TaW₃ [Cmmm]
functional: EAM (force field)
Voigt–Reuss–Hill shear modulus: 128.2 GPa
Hill Young's modulus EH: 333.2 GPa
ν_VRH: 0.299
longitudinal wave velocity of the polycrystalline aggregate: 4.897 km/s
polycrystalline transverse sound velocity: 2.621 km/s
ΘD (elastic): 343.8 K

Ti₂HfCN₂ [I4/mmm]
functional: PET-MAD-S 1.6 (machine-learned potential)
Voigt–Reuss–Hill shear modulus: 161.3 GPa
Hill Young's modulus EH: 400.4 GPa
elastic stiffness constant C11: 452.1 GPa
elastic stiffness constant C12: 201.2 GPa
elastic stiffness constant C13: 107.8 GPa
elastic stiffness constant C33: 585.2 GPa

Ba₂Ag₂CS [P6̄m2]
functional: PET-MAD-S 1.6 (machine-learned potential)
Voigt–Reuss–Hill shear modulus: 12.26 GPa
Hill Young's modulus EH: 33.03 GPa
elastic stiffness constant C11: 80.43 GPa
elastic stiffness constant C12: 50.46 GPa
elastic stiffness constant C13: 31.08 GPa
elastic stiffness constant C33: 26.73 GPa

Y₂ScAlN₄ [P2/m]
functional: PET-MAD-S 1.6 (machine-learned potential)
Voigt–Reuss–Hill shear modulus: 111.0 GPa
Hill Young's modulus EH: 274.9 GPa
ν_VRH: 0.238
longitudinal wave velocity of the polycrystalline aggregate: 7.905 km/s
polycrystalline transverse sound velocity: 4.637 km/s
ΘD (elastic): 663.2 K